Calculated properties

zircon-type EuVO4 by PBE0 => net magnetic moment μ 1.00 Bohr magnetons per atom